DFT results

At the r²SCAN+rVV10 level, Gd3IrTe2 [P21/m, monoclinic] shows a crystallographic density Dx of 9.20 g cm⁻³, a cohesive energy (E_coh) of 5.57 eV atom⁻¹ and a DOS at the Fermi level of 0.382 per eV per atom.
According to r2SCAN, Y7ThN8 [Fm-3m, cubic] has a crystallographic density Dx of 6.67 g cm⁻³, an energy above the lowest-energy combination of other phases of 5 meV/atom, a cohesive energy (E_coh) of 6.50 eV atom⁻¹ and a DOS at the Fermi level of 0.12 per eV per atom.
According to r²SCAN+rVV10, K6Na3Al3Sb2As4 [Ibam, orthorhombic] has a crystallographic density Dx of 3.01 g cm⁻³, an energy above the lowest-energy combination of other phases of 6 meV/atom and a cohesive energy (E_coh) of 2.79 eV atom⁻¹.
At the r2SCAN level, RbHf6N7 [P3m1] shows a crystallographic density Dx of 11.65 g cm⁻³, an energy above the lowest-energy combination of other phases of 21 meV/atom, a cohesive energy (E_coh) of 6.92 eV atom⁻¹ and a DOS at the Fermi level of 0.11 per eV per atom.